First-principles data

PET-MAD-S 1.6 (machine-learned potential) gives hexagonal Nb$_4$AlC$_2$P (space group P-6m2, #187) a mean atomic volume of 14 Å³ per atom.